Calculations on a (001)-oriented surface of Zn$_2$Al$_3$ (space group C2/m, No. 12) (17.9 Å slab) with PBEsol yield a specific surface energy of 1.08 J/m².
Calculations on a (11$\bar{2}$0)-oriented surface of AuCuSn$_2$ (space group P$\bar{3}$m1, No. 164) (4.2 Å slab) with PBEsol yield a specific surface energy of 0.83 J/m².
Calculations on a (110)-oriented surface of MgLiSn (space group F$\bar{4}$3m, No. 216) (4.5 Å slab) with SevenNet-0 (machine-learned potential) yield a specific surface energy of 0.39 J/m².
With r2SCAN, we obtain for a (001)-oriented surface of lautite (CuAsS) (space group Pnma, No. 62) (10.7 Å slab) a specific surface energy of 1.05 J/m².
Calculations on the (010) surface of InGaAlSb3 (space group Cm) (19.9 Å film) with PBEsol yield a specific surface energy of 0.49 J/m².
With PBEsol, we obtain for a (100)-oriented surface of IrPtSi$_2$ (space group Pmn2$_1$, No. 31) (5.3 Å slab) a specific surface energy of 2.13 J/m².
With WC, we obtain for a (001)-oriented surface of AgAsO$_2$ (space group C2, No. 5) (12.6 Å slab) (remark: doubtful: it includes the strain energy of another functional's geometry) a specific surface energy of 0.31 J/m².
Calculations on a (010)-oriented surface of ordered In$_{0.8}$Ga$_{0.2}$As (space group Imm2, No. 44) (10.8 Å slab) with PET-MAD-S 1.6+D3(BJ) (machine-learned potential) yield a specific surface energy of 0.71 J/m².
Calculations on the (010) surface of Na2SeO4 (space group Fddd) (7.8 Å film) with PBE yield a specific surface energy of 0.35 J/m².
With EAM (force field), we obtain for a (11$\bar{2}$0)-oriented surface of CoPd (space group R$\bar{3}$m, No. 166) (8.0 Å slab) a specific surface energy of 1.90 J/m².
Calculations on a (010)-oriented surface of HfSiO$_4$ (space group Cmmm, No. 65) (6.5 Å slab) with PBE (remark: doubtful: it includes the strain energy of another functional's geometry) yield a specific surface energy of 0.97 J/m².
Calculations on a (11$\bar{2}$0)-oriented surface of InAlO$_3$ (space group R3m, No. 160) (8.1 Å slab) with r2SCAN yield a specific surface energy of 1.47 J/m².
With LDA, we obtain for a (001)-oriented surface of Sc$_2$AlN$_3$ (space group Immm, No. 71) (13.9 Å slab) (remark: doubtful: it includes the strain energy of another functional's geometry) a specific surface energy of 3.03 J/m².
Calculations on a (11$\bar{2}$0)-oriented surface of WC-type NbN (8.9 Å slab) with PW91 (remark: doubtful: it includes the strain energy of another functional's geometry) yield a specific surface energy of 2.86 J/m².
Calculations on the (100) surface of NiPdGe2 (space group Pmn21) (3.5 Å film) with optB86b-vdW (remark: doubtful: it includes the strain energy of another functional's geometry) yield a specific surface energy of 1.27 J/m².
Calculations on a (11$\bar{2}$0)-oriented surface of BeZn$_2$S$_2$Se (space group P3m1, No. 156) (5.6 Å slab) with PBEsol yield a specific surface energy of 0.46 J/m².
With PET-MAD-S 1.6 (machine-learned potential), we obtain for a (010)-oriented surface of AuCuSn$_8$ (space group C222, No. 21) (5.9 Å slab) a specific surface energy of 0.30 J/m².
With rigid-ion Morse (force field), we obtain for the (10-10) surface of MgNi2O3 (space group P-3m1) (10.3 Å film) a specific surface energy of 2.92 J/m².
Calculations on a (001)-oriented surface of MoO$_2$ (space group Fd$\bar{3}$m, No. 227) (6.1 Å slab) with PBEsol yield a specific surface energy of 0.33 J/m².
Calculations on the (11-20) surface of LaI (space group P63/mmc) (4.0 Å film) with r2SCAN+rVV10 yield a specific surface energy of 0.78 J/m².
Calculations on a (010)-oriented surface of ordered Zr$_{0.25}$Hf$_{0.75}$O$_2$ (space group Cmmm, No. 65) (10.4 Å slab) with LDA (remark: doubtful: it includes the strain energy of another functional's geometry) yield a specific surface energy of 1.40 J/m².
Calculations on a (11$\bar{2}$0)-oriented surface of GaBP$_2$ (space group P3m1, No. 156) (5.2 Å slab) with optB88-vdW (remark: doubtful: it includes the strain energy of another functional's geometry) yield a specific surface energy of 0.82 J/m².
With PBE, we obtain for a (010)-oriented surface of ordered Si$_{0.5}$Ge$_{0.5}$O$_2$ (space group Cmmm, No. 65) (9.3 Å slab) a specific surface energy of 1.01 J/m².
With AM05, we obtain for a (10$\bar{1}$0)-oriented surface of moncheite (PtTe$_2$) (7.0 Å slab) a specific surface energy of 0.52 J/m².
Calculations on a (110)-oriented surface of MgCrO$_4$ (space group I4$_1$/amd, No. 141) (7.0 Å slab) with AM05 (remark: doubtful: it includes the strain energy of another functional's geometry) yield a specific surface energy of 0.63 J/m².
With PBE, we obtain for a (001)-oriented surface of rock-salt PbTe (space group Fm$\bar{3}$m, No. 225) (19.3 Å slab) (remark: doubtful: it includes the strain energy of another functional's geometry) a specific surface energy of 0.15 J/m².
Calculations on a (11$\bar{2}$0)-oriented surface of InBP$_2$ (space group R3m, No. 160) (3.7 Å slab) with vdW-DF-cx yield a specific surface energy of 0.42 J/m².
Calculations on a (100)-oriented surface of GeTe (space group Pnma, No. 62) (18.0 Å slab) with PBE+SOC (remark: doubtful: it includes the strain energy of another functional's geometry) yield a specific surface energy of 0.15 J/m².
With LDA+U, we obtain for a (001)-oriented surface of CoSbS (space group P2$_1$3, No. 198) (5.8 Å slab) (remark: doubtful: it includes the strain energy of another functional's geometry) a specific surface energy of 1.03 J/m².
Calculations on the (10-10) surface of Ti2CrN3 (space group P-3m1) (7.7 Å film) with MACE-MPA-0 (machine-learned potential) yield a specific surface energy of 2.44 J/m².
With PBEsol, we obtain for a (11$\bar{2}$0)-oriented surface of YAlInN$_3$ (space group P3m1, No. 156) (8.1 Å slab) a specific surface energy of 1.80 J/m².
Calculations on a (001)-oriented surface of rutile GeO$_2$ (7.2 Å slab) with PBEsol yield a specific surface energy of 2.38 J/m².